LiTaO3(01-18) slab (space group R-3c, #167) by DFT (r2SCAN) → E_vac − E_VBM 6.7 eV
BaSrMgAs2(130) slab (space group Cmc2_1, #36) by r²SCAN+rVV10 → E_vac − E_VBM 3.2 eV
BeGeAsP(010) slab (space group Cc, #9) by r²SCAN+rVV10 → E_vac − E_VBM 5.4 eV
Hg3ZnTe4(001) slab (space group I-42m, #121) by DFT (r2SCAN) → E_vac − E_VBM 5.3 eV
LiNbO3-type ZnSnO3(11-20) slab by DFT (PBEsol) → E_vac − E_VBM 7.0 eV
Sr2RuTaO6(010) slab (space group P2_1/c, #14) by DFT (r2SCAN) → E_vac − E_VBM 4.4 eV
pseudowollastonite-type BaGeO3(10-1) slab by DFT (r2SCAN) → E_vac − E_VBM 6.2 eV
SrPbO2(001) slab (space group P2_1/m, #11) by DFT (r2SCAN) → E_vac − E_VBM 5.0 eV
Na2MgTe2(010) slab (space group Ibam, #72) by r²SCAN+rVV10 → E_vac − E_VBM 5.1 eV
BiScSe3(10-1) slab (space group P2_1/m, #11) by r²SCAN+rVV10 → E_vac − E_VBM 5.7 eV
Na2Mn3O7(1-10) slab (space group P-1, #2) by DFT (r2SCAN) → E_vac − E_VBM 3.1 eV
LiGaO2(110) slab (space group Pna2_1, #33) by DFT (r2SCAN) → E_vac − E_VBM 5.2 eV
Sr5Sn2P6(100) slab (space group Pbam, #55) by r²SCAN+rVV10 → E_vac − E_VBM 3.0 eV
Rh2O3(100) slab (space group Pbcn, #60) by DFT (r2SCAN) → E_vac − E_VBM 4.8 eV
CaAl2O4(100) slab (space group P2_1/c, #14) by DFT (r2SCAN) → E_vac − E_VBM 5.0 eV
Sc2GeI2(0001) slab (space group R-3m, #166) by r²SCAN+D4 → E_vac − E_VBM 4.6 eV